(010) ordered WSi1.5Ge0.5 surface (Amm2), slab thickness = 4.6 Å | PBEsol | surface energy 2.29 J/m²
ordered Al0.75In0.25N (Pm-3m), neutral vacant Al site, 32-atom supercell, referenced to the pure elements | PBE+D3(BJ) (remark: doubtful: it includes the strain energy of another functional's geometry) | formation energy 5.58 eV
HfSeTe (P3m1), ultrathin sheet, 4 monolayers | PBE+D3(BJ) | mean distance to the nearest neighbour 2.734 Å | height between the outermost atoms 22.54 Å | mean spacing of the layers 6.386 Å
Fe6PtPd (P4/mmm) | PBE | lattice constant a 5.260 Å | lattice constant c 3.756 Å
KBi2 (I41/amd), Sr-for-K substitution, +3.6% (001) epitaxial strain, dopant fraction 1/8 | r2SCAN (remark: doubtful) | substitution energy -0.51 eV
HfZrC2 (R-3m), (10-10) surface, 3.8 Å film | PBE | ionization energy 3.58 eV
(110) ordered Sc0.5Al0.5N surface (P4/mmm), slab thickness = 6.5 Å | PBE | mean distance to the nearest neighbour 2.079 Å | distance between the film's outermost nuclei 4.410 Å | shortest distance between two atoms 1.968 Å
SrMg (Pm-3m), (110) surface, 14.8 Å film | LDA (remark: doubtful: it includes the strain energy of another functional's geometry) | surface energy 0.56 J/m²
Pt2GeSi (P21/m), (010) surface, 7.3 Å film | PBEsol | mean distance to the nearest neighbour 2.397 Å | distance between the film's outermost nuclei 5.883 Å | shortest distance between two atoms 2.348 Å
barium diselenide (BaSe2) (C2/c), (010) facet, slab thickness = 9.6 Å | LDA | surface energy 0.68 J/m²
YBiI6 (R3) | LDA | hole mass (harmonic mean over directions) 1.412 m_e | shear modulus (Hill average) 7.64 GPa | Young's modulus (Hill average) 19.15 GPa | elastic constant C11 25.71 GPa | elastic constant C12 8.80 GPa
chalcopyrite AgAlSe2 (I-42d), (110) surface, 4.3 Å film | PBEsol | ionization energy 6.18 eV